Computed values

We ran r²SCAN+U on W₉PoO₃₀ [P1̄] and found that its elastic shear modulus is 54 GPa and its elastic modulus (E) is 121 GPa.

When Li₄Mn₂TiSnO₈ [P4₁22] is calculated with r²SCAN+U, the elastic shear modulus is 54 GPa and the elastic modulus (E) is 139 GPa.

When PtSnGe [Cmce] is calculated with DFT-r2SCAN, the elastic shear modulus is 42 GPa and the elastic modulus (E) is 113 GPa.

We ran r²SCAN+rVV10 on Cs₂Mg₃Te₄ [Ibam] and found that its elastic shear modulus is 12 GPa and its elastic modulus (E) is 29 GPa.

When GdGe₃₉PSe₈S₃₁ [P1] is calculated with DFT-r2SCAN, the elastic shear modulus is 17 GPa and the elastic modulus (E) is 41 GPa.

We ran DFT-r2SCAN on Cu₂FeGaO₄ [P2/m] and found that its elastic shear modulus is 57 GPa and its elastic modulus (E) is 153 GPa.

When InSb₃O₆(PO₄)₂ [R3̄m] is calculated with r²SCAN+rVV10, the elastic shear modulus is 62 GPa and the elastic modulus (E) is 161 GPa.

When Hf₂Ni₃PdAl₂ [Pn3̄m] is calculated with DFT-r2SCAN, the elastic shear modulus is 41 GPa and the elastic modulus (E) is 114 GPa.

We ran DFT-r2SCAN on Na₂NbAsO₆ [Ima2] and found that its elastic shear modulus is 72 GPa and its elastic modulus (E) is 183 GPa.

We ran DFT-r2SCAN on Y₂Hf₂N₃F₂ [R3̄m] and found that its elastic shear modulus is 68 GPa and its elastic modulus (E) is 163 GPa.

When K₂SrAl₄Si₄ [I4/mmm] is calculated with DFT-r2SCAN, the elastic shear modulus is 22 GPa and the elastic modulus (E) is 53 GPa.

When Ba₈Cu₆I₂O₁₅ [Fm3̄m] is calculated with r²SCAN+U, the elastic shear modulus is 47 GPa and the elastic modulus (E) is 121 GPa.

We ran DFT-r2SCAN on Sc₄Hf₃O₁₂ [P1] and found that its elastic shear modulus is 84 GPa and its elastic modulus (E) is 221 GPa.

We ran DFT-r2SCAN on DyVO4 [I41/amd] and found that its elastic shear modulus is 55 GPa and its elastic modulus (E) is 146 GPa.

When Ti₆C₂N₃ [C2/m] is calculated with DFT-r2SCAN, the elastic shear modulus is 163 GPa and the elastic modulus (E) is 395 GPa.

We ran DFT-r2SCAN on ScAl3N4 [Cm] and found that its elastic shear modulus is 90 GPa and its elastic modulus (E) is 233 GPa.